Calculated properties

Q: What does r2SCAN+SOC give for BaAg2AlTe4 in I-42m (on the lattice of BaAg2AlSe4)?
A: The density of states within about 0.2 eV of the Fermi level is 0.297 states/eV per atom.